{"formula": "SiO₂(101) (α-cristobalite, 4.9 single silanols/nm²)", "case": "reaction Mg-O-H* + SiCl4 → Mg-O-SiCl3* + HCl (next cycle's ligand exchange; following O-H* + MgCp2 → O-Mg(C5H5)* + CpH and then O-Mg(C5H5)* + H2O → O-Mg(OH)* + CpH; the grafted Mg is bonded to two O and one OH of the surface), 1.63 nm² cell", "xc": "RPBE//r2SCAN+rVV10", "remark": "r2SCAN+rVV10 missed its lab check on barriers; a higher saddle may lie on the way; the starting surface has a lower form", "ΔE‡ from an intermediate [eV]": 0.18, "ΔETS (vs. separated reactants) [eV]": -0.24, "Ea,rev, largest minimum-to-saddle rise [eV]": 0.30, "overall activation energy (maximum energy increase from any state to any later state, including desorption) [eV]": 0.18}